First-principles data

cubic Y2O3 (Ia-3), Hf on Y's site next to N on O's site, charge +1, spin 1/2, on the Y site with 6 O at a mean 2.28 Å, about C1 symmetry, nucleus: Y with 5 O at 2.21 to 2.31 Å and 1 N at 2.50 Å, 2.5 Å from the atom with the most spin by PBEsol on HSE06 geometries (remark: the isotropic part lacks core polarization) → isotropic hyperfine constant a of yttrium-89 -10.2 MHz, ⁸⁹Y uniaxial hyperfine constant (A∥ − a_iso)/2 -5.56 MHz